DFT results

Crystal & System & Functional & Remark & Result \\
\hline
N dangling bond bonded to two Si near the interface between nitridated SiO2 and Si0.75Ge0.25(110) coherently strained to Si & 0.3 Å into the amorphous SiO2 from interface 2, total charge 0, reaction: N-H + H′2 → N-H′ + HH′ & r²SCAN+rVV10 & one path at one site in one model; the same calculation in HSE06 missed its lab check & Ea (forward) 3.22 eV; activation energy of the reverse reaction 3.22 eV; reaction energy ΔEr (EFS − EIS) 0.00 eV \\
an O vacancy near the interface of La-doped HfO2/SiO2 on Si(001) & 4.8 Å into the amorphous HfO2 from interface 2, the first interface of SiO2 with HfO2, total charge 0, reaction: the O vacancy + H2 → 2 H on its cations & RPBE & one path at one site in one model; the reactants have a lower arrangement; not checked against measurements & Ea (forward) 0.24 eV; reaction energy ΔEr (EFS − EIS) -1.90 eV \\
a Si dangling bond (backed by two C and one N) near the interface of nitrided SiO2 on 4H-SiC(11-20) & 0.6 Å into the 4H-SiC from interface 1, total charge 0, reaction: Si• + H2O → Si-OH + H & r2SCAN & one path at one site in one model; the bonds that change differ from those named; the reactants have a lower arrangement; not checked against measurements & Ea (forward) 0.73 eV; reaction energy ΔEr (EFS − EIS) -0.15 eV \\
regular bond between Si and O near the interface of nitrided SiO2/Si(001) & 0.9 Å into the amorphous SiO2 from interface 1, total charge 0, reaction: among the atoms of Si-O + HF, a step that breaks F-H and forms Si-F and O-H & HISS & one path at one site in one model; a more direct path may be much lower; not checked against measurements & Ea (forward) 1.74 eV; activation energy of the reverse reaction 0.63 eV \\
a Ge dangling bond (backed by two Si and one Ge) near the interface of SiO2 on relaxed Si0.5Ge0.5(001) & 0.9 Å into the Si0.5Ge0.5 from interface 1, total charge 0, reaction: Ge• + H2S → Ge-SH + H & r²SCAN+rVV10 & one path at one site in one model; the released atom ends up bonded, not free; the top is that of the reactants' approach, before the bond breaks; not checked against measurements & Ea (forward) 0.66 eV; activation energy of the reverse reaction 0.36 eV \\
regular network Si-O bond near the interface of a-SiO2 with an a-HfO2 overlayer & 1.3 Å into the amorphous SiO2 from interface 1, total charge 0, reaction: among the atoms of Si-O + NH3, a step that breaks Hf-O, Hf-O, Si-O, Si-N and N-H and forms Si-N and O-H & HISS & one path at one site in one model; a more direct path may be much lower; may include a change elsewhere in the stack; not checked against measurements & Ea (forward) 1.56 eV; activation energy of the reverse reaction 1.20 eV \\
regular network Si-O bond near the interface of a-SiO2 with an a-La2O3 overlayer & 2.7 Å into the amorphous SiO2 from interface 1, total charge 0, reaction: among the atoms of Si-O + HF, a step that breaks La-F, La-O, La-O, La-O, La-F, O-Si and O-H and forms La-O, La-O, La-O, La-O, La-H, O-H and Si-F & RPBE & one path at one site in one model; a more direct path may be much lower; may include a change elsewhere in the stack; the top is that of the reactants' approach, before the bond breaks; not checked against measurements & Ea (forward) 0.89 eV; activation energy of the reverse reaction 0.51 eV \\
regular near-interface Si-O bond for (100)-oriented orthorhombic Hf0.5Zr0.5O2 on amorphous SiO2 & 0.1 Å into the amorphous SiO2 from interface 2, total charge 0, reaction: among the atoms of Si-O + H2, a step that breaks Si-O and H-H and forms Zr-O, Si-H and O-H & HISS & one path at one site in one model; a more direct path may be much lower; not checked against measurements & Ea (forward) 2.74 eV; activation energy of the reverse reaction 0.89 eV \\
unsaturated As bond with As, Ga and In back-bonds, one each, near the interface of Al2O3 on As-terminated In0.5Ga0.5As(001) & 1.3 Å into the In0.5Ga0.5As from interface 1, the upper As-terminated (001) face of In0.5Ga0.5As against Al2O3, total charge 0, reaction: among the atoms of As• + HCl, a step that breaks Al-O and Cl-H and forms As-H, Al-Cl, O-Al, O-Al, Al-O and Al-Cl & LC-ωPBE & one path at one site in one model; a more direct path may be much lower; may include a change elsewhere in the stack; not checked against measurements & Ea (forward) 0.14 eV; activation energy of the reverse reaction 2.54 eV \\
threefold-coordinated Si atom bonded to two Si and one O, close to the Al2O3/Si(001) interface & 0.6 Å into the Si from interface 2, the lower (001) face of Si against Al2O3, total charge 0, reaction: Si-H + H2O → Si-OH + H2 & HSE06 & one path at one site in one model; not checked against measurements & Ea (forward) 1.46 eV; activation energy of the reverse reaction 1.69 eV; reaction energy ΔEr (EFS − EIS) -0.23 eV \\